Computed values

1. HfPtPd$_{2}$ in P4/mmm: HSE (remark: without LO-TO splitting) top zone-centre optical mode 200 cm-1
2. YAlPAs in Cc: GGA-PBEsol (remark: without LO-TO splitting) top zone-centre optical mode 402 cm-1
3. TiMo3Ru4 in P-6m2: HSE (remark: without LO-TO splitting) top zone-centre optical mode 248 cm-1
4. FrCsPb$_{2}$F$_{6}$ in Fm-3m, under biaxial strain of -0.8% in the (111) plane: r²SCAN (remark: without LO-TO splitting) top zone-centre optical mode 430 cm-1